Calculated properties

According to HSE, a neutral As-on-Al antisite (site 5 of 5) in InAl5As5Sb [Pm] (24-atom cell, from the pure elements) (remark: doubtful: it includes the strain energy of another functional's geometry) has a defect formation energy of 2.56 eV.

At the HSE level, InNiO3(11-20) surface [R3c] (7.8 Å thick layer) shows an ionization energy of 7.27 eV.

At the GGA-PBEsol level, rock-salt neodymium nitride(110) surface (3.5 Å thick layer) shows a surface energy of 1.07 J/m2.

At the GGA-PBEsol level, TaNb2As(110) surface [I-4] (14.5 Å thick layer) shows a density of states within about 0.2 eV of the Fermi level of 0.812 states/eV per atom.

Experimentally, undoped GaAs (phase not stated) has a band gap of 1.42 eV (crystalline material). At the OFR2 level, Ag incorporated on the Ga sublattice in wurtzite gallium arsenide [P63mc] (1 in every 18 substituted) shows a computed widest gap near the Fermi level of 0.391 eV and a computed gap between filled and empty levels of 0.000 eV.

According to HSE12, TaRhZn2 [Cmm2] has a volume of 15.0 Å³/atom.

At the GGA-PBEsol level, In substituting for Tl (6-fold site) in Cs2Tl3Br5 [C2/m] (1 in 9) shows a substitution energy of 0.43 eV.

Experimentally, bulk GeO2 (hexagonal, quartz type, P3121) has a band gap of 6.6 eV. At the HSE level, the (10-11) surface of alpha-quartz GeO2 [P3121] (10.3 Å film) shows a computed band gap of 2.42 eV.

At the HSE level, Ti4AuZnC2(11-20) surface [P-6m2] (7.6 Å thick layer) shows a computed band gap of 0.00 eV.

According to GGA-PBEsol, CdHg4STe4 [Imm2] (remark: without LO-TO splitting) has a top optical phonon of 233 cm-1.

At the PET-OMat-S+D3(BJ) (machine-learned potential) level, Cl substituting for S (site 2 of 3) in Y3CuGeS7 [P63] (1 in 28) shows a substitution energy of -0.18 eV.

When IrSi (Pnma) is measured, the formation enthalpy is -134 kJ/mol (298 K). At the optPBE-vdW level, IrSi [P21/c] shows an energy of formation of -0.55 eV/atom.

At the r²SCAN level, Ta2Cr [I4/mmm] shows a lattice constant a of 3.122 Å and a lattice constant c of 9.742 Å.

According to r²SCAN, K4MgCdSn2 [P-6m2] has a lattice constant a of 5.242 Å, a lattice constant c of 12.16 Å, a density of 3.043 g/cm³, a mean distance to the nearest neighbour of 3.323 Å and a shortest distance between two atoms of 3.027 Å.

At the GGA-PBEsol level, the (0001) surface of Mg2PtSn [P63/mmc] (4.2 Å film) (remark: doubtful) shows a work function of 2.71 eV.

At the r²SCAN level, the (110) surface of Nb5Cu [P4/mmm] (7.0 Å film) shows a mean distance to the nearest neighbour of 2.740 Å, a distance between the film's outermost nuclei of 4.608 Å and a shortest distance between two atoms of 2.701 Å.

At the HSE level, Ag incorporated on the Pd sublattice (site 4 of 4) in Y3Pd8Au [Cm] (1 in every 24 substituted) shows a substitution energy of 0.78 eV.

According to PBEsol+SOC, a neutral vacancy on the K sublattice in KSO4 [P-1] (24-atom host supercell) has a net spin moment of the cell of 1.001 μB, a largest spin moment on one atom of 0.368 μB and a largest orbital moment on one atom, in size of 0.001 μB.

According to HSE, the (110) surface of Nb5Cr4Fe [P4/mmm] (4.3 Å film) has a computed band gap of 0.00 eV.

According to HSE, a (11-20) film of dimolybdenum carbide (~10 Å thick) has a work function of 3.98 eV.

At the HSE level, Fe incorporated on the Rh sublattice in BaRh3B2 [P6/mmm] (1 in every 18 substituted) shows a substitution energy of 2.63 eV.

According to GGA-PBEsol, PbSnTeS [Pmmm] has an elastic Debye temperature of 220.5 K.

At the r2SCAN+D3(BJ) level, a neutral As antisite on the Al site (next to 2 As and 2 P) in In4Al4P3As5 [Cm] (32-atom supercell, elemental reference states) (remark: doubtful: it includes the strain energy of another functional's geometry) shows a defect formation energy of 2.66 eV.

At the WC level, the (110) surface of HfZrAg2 [P4mm] (9.7 Å film) (remark: doubtful: it includes the strain energy of another functional's geometry) shows a surface energy of 1.84 J/m2.